RbIn4I5 (rubidium indium iodide) (I4/m, tetragonal), +2.25% equibiaxial strain in (001) by DFT-HSE06 -> strain normal to the (001) plane -0.527 %
ZrTiPd (P4/nmm), -1.6% biaxial strain in the (001) plane by DFT-r2SCAN -> strain normal to the (001) plane 2.856 %
SnGeO4 (I-4m2), +2% biaxial strain in the (001) plane by DFT-r2SCAN -> strain normal to the (001) plane -1.977 %
carborundum (SiC) (P42/mnm, tetragonal), +0.8% equibiaxial strain in (001) by DFT-r2SCAN -> strain normal to the (001) plane -0.232 %
VRhZn intermetallic (P4/nmm, tetragonal), -1% equibiaxial strain in (001) by DFT-r2SCAN -> strain normal to the (001) plane 1.370 %
Ga2SbS4 (I4/m, tetragonal), +2.4% equibiaxial strain in (001) by DFT-r2SCAN -> strain normal to the (001) plane -0.342 %
La3Ga2 intermetallic (I4/mmm, tetragonal), -1.5% equibiaxial strain in (001) by DFT-r2SCAN -> strain normal to the (001) plane 2.355 %
InGaAsSb (P4mm, tetragonal), -0.75% equibiaxial strain in (001) by DFT-r2SCAN -> strain normal to the (001) plane 0.500 %
NiPt5Fe2 intermetallic (I4/mmm, tetragonal), -2.4% equibiaxial strain in (001) by DFT-r2SCAN -> strain normal to the (001) plane 2.782 %
ordered Mg0.5Zn0.5Te (P-4m2, tetragonal), -0.75% equibiaxial strain in (001) by DFT-r2SCAN -> strain normal to the (001) plane 0.858 %
iron palladium (FePd) (I41/amd, tetragonal), -0.5% equibiaxial strain in (001) by DFT-r2SCAN -> strain normal to the (001) plane 0.682 %
Mg4Zn3O7 (magnesium zinc oxide) (I4/mmm, tetragonal), -4.5% equibiaxial strain in (001) by DFT-r2SCAN -> strain normal to the (001) plane 4.618 %
YScIn2N4 (yttrium scandium indium nitride) (P4mm, tetragonal), -1% equibiaxial strain in (001) by DFT-HSE06 -> strain normal to the (001) plane 0.895 %
Ag2Cu2TiTe4 (silver copper titanium telluride) (I-42m, tetragonal), -1.5% equibiaxial strain in (001) by DFT-HSE06 -> strain normal to the (001) plane 1.500 %
MgGa2SiN4 (I-42m, tetragonal), -3% equibiaxial strain in (001) by DFT-r2SCAN -> strain normal to the (001) plane 3.602 %
InGa2P3 (indium gallium phosphide) (I-4m2, tetragonal), -2.4% equibiaxial strain in (001) by DFT-r2SCAN -> strain normal to the (001) plane 2.149 %